With TASK, we obtain for a near-interface carbon interstitial in SiO2/4H-SiC(1-100) (on the amorphous SiO2 side of interface 1 at 1.1 Å, 1 C + 1 O neighbours in the +2 state and 1 O + 2 Si in the -2 state) (remark: one site in one model; shallow levels aren't counted; includes a wider rearrangement of the stack; its rebonding leaves an atom further out short of a bond; the defect moves or rebonds away from this site; its depth differs with its charge) a thermodynamically stable charge state with E_F at the 4H-SiC valence band maximum of 1 e.